DFT results

| compound | symmetry | method | conduction-band effective mass [mₑ] |
|---|---|---|---|
| AsFS | P21 | HISS | 0.60 |
| Pb2InNbO6 | Fm-3m | PBEsol | 0.27 |
| rubidium rhodium selenide (RbRhSe2) | R-3m | PBEsol | 0.26 |
| Ge6H12N3OP | R3m | r²SCAN+D3(BJ) | 0.92 |